First-principles data

Q: What does r2SCAN give for the V_{C}^0 defect (site 4 of 4) in C3Ta2Zr (Pmmm, no. 47) (24-atom cell, from the pure elements) (remark: doubtful: it includes the strain energy of another functional's geometry)?
A: The defect formation energy is 0.55 eV.

Q: What does PBEsol give for CrFeV2 (P4/mmm, no. 123)?
A: The softest optical mode frequency at q = 0 (negative if unstable) is 158.0 cm-1.

Q: What does PBEsol give for In2GeSiO7 (Cm)?
A: The electron band mass is 0.29 m₀.

Task: estimate the LDA result for the (001) surface of V3Si4As2 (C222) (6.4 Å film).
Answer: electronic density of states near the Fermi level (within about 0.2 eV) 0.860 states/eV per atom